Crystal; Case; Functional; Remark; Result
TiN(111), with a full layer of O in the places of the next N, and H on one O in three; MoOCl4 adsorbed, 0.93 nm² cell; RPBE//r2SCAN+rVV10; "not checked against measurements; includes a rearrangement of the surface"; molecular adsorption energy (negative if bound) -0.65 eV
M-phase (P21/c) HfO2 (100) film with 6 layers of metal ions and vacuum on both sides; with 1 HF taken up on each face per 27 Å² cell; r2SCAN+rVV10; not checked against measurements; "effective coordination number in cation layer 1 (counted from the surface, mean of both faces) 5.8; effective coordination number in cation layer 2 (counted from the surface, mean of both faces) 6.7; effective coordination number in cation layer 3 (counted from the surface, mean of both faces) 6.8"
amorphous InGaZnO4; "H atom (neighbours Zn at 1.73 Å (which has 4 O), Zn at 1.76 Å (4 O), In at 2.35 Å (5 O); nearest O at 2.26 and 2.33 Å) with the most spin in its sphere at interstitial H (charge 0; as H on metal; nearest metals Zn at 1.7 Å, Zn at 1.8 Å, In at 2.4 Å, Zn at 2.5 Å and In at 3.2 Å)"; LAK on r2SCAN geometries; "a learned potential made the glass; this form is never the stable one in HSE06"; "isotropic ¹H hyperfine coupling 716 MHz; principal ¹H hyperfine value (smallest in size) 714 MHz; principal ¹H hyperfine value (middle in size) 717 MHz; principal ¹H hyperfine value (largest in size) 718 MHz"
aqueous cleavage of the Si-H bond of Si(OSiH3)3-H (a cluster model of silicon's native oxide) by HF2⁻ with NH4⁺; 3 further explicit waters, etchant at 1 mol/L, its parts already together, associative path; PBE0-D3(BJ)/SMD//B3LYP-D4; this method missed its lab check; "Gibbs energy barrier at 25 °C (largest rise from the reactants or any minimum reached first) 76.6 kJ/mol; log10 of the Eyring rate per bond in s⁻¹ (25 °C, 1 mol/L of preassociated etchant) -0.6"